Computed values

| Crystal | Space group | Functional | Highest spin moment of any atom [μB] |
|---|---|---|---|
| orthorhombic Ag2Co2Ge2O7 | Ama2, orthorhombic | PBE+U | 2.680 |
| ZnCrAlO4 | Imma | DFT-r2SCAN | 2.870 |